DFT results

Task: estimate the ωB97X-D3(BJ) result for gas-phase H₂ activation by RhH(CO)₃ through oxidative addition to yield RhH₃(CO)₃.
Answer: interatomic distance across the former H–H bond in the product 1.98 Å, product Mayer bond order (MBO) for the broken H–H bond 0.03, r(Rh–H) for the bond formed in the product 1.57 Å, Rh-H Mayer BO (bond formed, product) 0.84 and q(Rh) (Hirshfeld, product) 0.18 e

Task: estimate the r2SCAN ΔSCF on r2SCAN+rVV10 geometries result for an O atom (in O4Ru; bonded to Ru, and to Si of the surface) of reacted RuO4 (turned into CH3O4Ru (with CH3 from the slab, on Si)) on (101) surface of α-cristobalite SiO₂ bearing 2.4 trimethylsiloxy and 2.4 OH groups per square nanometer (adsorbed at a surface density of 0.61 × 10¹⁴ per cm²) (remark: its lab check passed, but had no case like this; one of several forms of this termination; other products may be lower).
Answer: EB(O 1s) (adsorbate-free surface E_vac = 0, calibrated to one experimental line) 536.44 eV, O 1s binding energy shift relative to the substrate peak -0.82 eV, initial-state O 1s chemical shift referenced to the substrate signal 0.34 eV and core-hole screening contribution to the O 1s BE shift relative to the substrate signal -1.16 eV

Task: estimate the r2SCAN+rVV10 result for wurtzite ZnO co-doped with Li (25% of cation sites) and Sc (25% of cation sites) (zero stress, one Zn₂₄Li₁₂Sc₁₂O₄₈ special quasirandom structure (SQS), single-domain) (remark: not checked against measurements).
Answer: 33 component of the piezoelectric stress tensor e 3.37 C m⁻², 31 component of the piezoelectric stress tensor e -0.63 C m⁻², 15 component of the piezoelectric stress tensor e -0.22 C m⁻² and effective thin-film piezoelectric coefficient e31,f -4.65 C m⁻²

Q: What does CCSD(T)//ωB97X-D3(BJ) give for the electron-induced heterolytic cleavage GeHFCl₂ → GeHCl₂⁺ + F⁻ in the gas phase (remark: not checked against measurements)?
A: The Eth (thermochemical, 0 K) is 10.18 eV.